Calculations on a Zn atom (neighbours O at 1.95, 1.98 and 2.12 Å; H at 1.57 Å; nearest metal Zn at 2.58 Å; 1.57 Å from the defect) at interstitial H (charge -1; as H on metal; nearest metals Zn at 1.6 Å, Zn at 1.8 Å, Zn at 2.6 Å, Ga at 2.9 Å and Ga at 3.4 Å) in amorphous In-Ga-Zn oxide (In:Ga:Zn = 1:3:6) with r2SCAN ΔSCF (remark: not checked against measurements; a learned potential made the glass; usually not the lowest form at this charge; includes a lasting rearrangement of the glass; without the cell's charged background, about 0.2 eV higher per unit of positive charge) yield a ΔE_B(Zn 2p) with respect to the pristine-film Zn average of 0.31 eV.

With r2SCAN ΔSCF on HSE06 geometries, we obtain for a Zn atom (bonded to 4 O at 1.90 to 2.02 Å; 3.4 Å from the defect's centre; 1.9 Å into the amorphous In3GaZn2O8 from the interface) at an O vacancy with added 2 H (charge +4; 2.3 Å into the amorphous In3GaZn2O8 from the interface) in a stack of all-amorphous Al₂O₃-on-In₃GaZn₂O₈ stack (remark: atoms' shifts narrowly missed their lab check; one small model of the interface; includes a wider rearrangement of the stack; an unsure alignment; the passivant doesn't stay bonded at the defect; the defect has rebonded away from its first site) a Zn 2p core-electron binding energy shift (ΔCEBE), zeroed at the interior average of the amorphous In₃GaZn₂O₈ film without the defect of 0.22 eV.

With r2SCAN ΔSCF, we obtain for a Zn atom (with a share of the trapped electrons; neighbours O at 1.89, 2.04 and 2.07 Å; nearest metal In at 2.56 Å; 2.62 Å from the defect) at interstitial H (charge -1; as a hydroxyl; nearest metals Zn at 2.6 Å, Zn at 2.7 Å, In at 2.7 Å, Ga at 3.0 Å and Zn at 3.2 Å) in amorphous indium gallium zinc oxide with an atomic ratio of In:Ga:Zn = 2:1:2 (remark: not checked against measurements; a learned potential made the glass; it may ionize in a larger cell; metals trap two of the electrons, and in HSE06 such forms are almost never as stable as charge +1; includes a lasting rearrangement of the glass; without the cell's charged background, about 0.2 eV higher per unit of positive charge) a ΔE_B(Zn 2p) with respect to the pristine-film Zn average of 0.03 eV.

With LAK ΔSCF on r2SCAN geometries, we obtain for a Zn atom (with a share of the trapped electrons; neighbours O at 1.92, 2.04 and 2.37 Å; nearest metal Ga at 2.51 Å; 3.38 Å from the defect) at interstitial H (charge -1; as a hydroxyl; nearest metals Zn at 2.5 Å, Ga at 2.5 Å, Zn at 2.5 Å, Ga at 2.6 Å and Ga at 3.0 Å) in gallium zinc oxide (amorphous, 1 Ga per 1 Zn) (remark: not checked against measurements; a learned potential made the glass; metals trap two of the electrons; includes a lasting rearrangement of the glass; without the cell's charged background, about 0.2 eV higher per unit of positive charge) a ΔE_B(Zn 2p) with respect to the pristine-film Zn average of -0.03 eV.

With r2SCAN ΔSCF, we obtain for a Zn atom (neighbours O at 1.94, 1.95, 1.99 and 2.04 Å; nearest metal Zn at 2.76 Å; 2.49 Å from the defect) at interstitial H (charge +1; as a hydroxyl; nearest metals Zn at 2.2 Å, Zn at 2.4 Å, Zn at 2.5 Å, Zn at 2.6 Å and Zn at 3.0 Å) in indium zinc oxide (amorphous, 1 In per 5 Zn) (remark: not checked against measurements; a learned potential made the glass; includes a lasting rearrangement of the glass; without the cell's charged background, about 0.2 eV higher per unit of positive charge) a ΔE_B(Zn 2p) with respect to the pristine-film Zn average of 0.28 eV.

With r2SCAN ΔSCF, we obtain for a Zn atom (neighbours O at 1.95, 2.00, 2.14 and 2.19 Å; H at 1.65 Å; nearest metal Zn at 2.79 Å; 1.65 Å from the defect) at interstitial H (charge -1; as H on metal; nearest metals Zn at 1.7 Å, Zn at 1.8 Å, Zn at 2.4 Å, Zn at 3.0 Å and Zn at 3.3 Å) in indium zinc oxide (amorphous, 1 In per 3 Zn) (remark: not checked against measurements; a learned potential made the glass; it may ionize in a larger cell; usually not the lowest form at this charge; without the cell's charged background, about 0.2 eV higher per unit of positive charge) a ΔE_B(Zn 2p) with respect to the pristine-film Zn average of -0.73 eV.

Calculations on a vacancy of S next to a vacancy of S in zinc-blende ZnS (F-43m) (charge -2, atom: Zn with 2 S at 2.41 to 2.52 Å and 2 Zn at 2.56 to 2.58 Å, 2.2 Å from the defect) with PBEsol ΔSCF on r2SCAN geometries (remark: such values missed their lab check, which had only other elements) yield a Zn 2p core-level binding energy shift from the defect-free crystal of -1.04 eV.

With LAK ΔSCF on r2SCAN geometries, we obtain for a Zn atom (neighbours O at 1.94, 1.98 and 2.08 Å; H at 1.66 Å; nearest metal Zn at 2.68 Å; 1.66 Å from the defect) at an O vacancy holding one H (charge +1; as H on metal; the missing O was bonded to 1 In and 2 Zn; nearest metals Zn at 1.9 Å, Zn at 1.9 Å, In at 2.8 Å, Ga at 3.2 Å and Ga at 3.4 Å) in amorphous indium gallium zinc oxide with an atomic ratio of In:Ga:Zn = 1:1:2 (remark: not checked against measurements; a learned potential made the glass; without the cell's charged background, about 0.2 eV higher per unit of positive charge) a ΔE_B(Zn 2p) with respect to the pristine-film Zn average of 0.54 eV.